crystal, system, theory, remark, result
amorphous In-Ga-Zn oxide (In:Ga:Zn = 3:2:1), "Ga atom (bonded to 4 O; 3.40 Å from the defect) at an O vacancy holding two H (charge +2; as one H on metal and a hydroxyl; the missing O was bonded to 2 In and 1 Ga; nearest metals In at 2.0 Å, In at 2.1 Å, Ga at 2.8 Å, Ga at 3.0 Å and Ga at 3.4 Å)", r2SCAN meta-GGA, such values missed their lab check; a learned potential made the glass, ⁷¹Ga quadrupole coupling constant (C_Q) 20.1 MHz; quadrupolar asymmetry parameter η_Q 0.84
amorphous In-Ga-Zn-O (In:Ga:Zn = 1:4:1), "Ga atom (bonded to 4 O; 3.75 Å from the defect) at interstitial H (charge -1; as a hydroxyl; nearest metals Ga at 2.4 Å, Zn at 2.5 Å, Ga at 2.8 Å, In at 2.8 Å and Zn at 3.0 Å)", r2SCAN meta-GGA, "such values missed their lab check; a learned potential made the glass; metals trap two of the electrons, and in HSE06 such forms are almost never as stable as charge +1", ⁷¹Ga quadrupole coupling constant (C_Q) 27.4 MHz; quadrupolar asymmetry parameter η_Q 0.28
In-Ga-O in the amorphous phase (In:Ga at. ratio 1:5), "Ga atom (bonded to 4 O; 3.45 Å from the defect) at interstitial H (charge -1; as H on metal; nearest metals In at 1.8 Å, In at 2.0 Å, Ga at 2.8 Å, Ga at 2.8 Å and In at 3.2 Å)", r2SCAN meta-GGA, "such values missed their lab check; a learned potential made the glass; usually not the lowest form at this charge; includes a lasting rearrangement of the glass; the sign means little, as η is near 1", ⁷¹Ga quadrupole coupling constant (C_Q) 18.2 MHz; quadrupolar asymmetry parameter η_Q 0.98
amorphous In-Ga-Zn-O (In:Ga:Zn = 1:3:6), "Ga atom (bonded to 4 O; 2.75 Å from the defect) at interstitial H (charge +1; as a hydroxyl; nearest metals Zn at 2.3 Å, Zn at 2.4 Å, Zn at 2.5 Å, Ga at 2.8 Å and Zn at 2.8 Å)", HSE06 on r2SCAN geometries, such values missed their lab check; a learned potential made the glass, ⁷¹Ga quadrupole coupling constant (C_Q) 21.1 MHz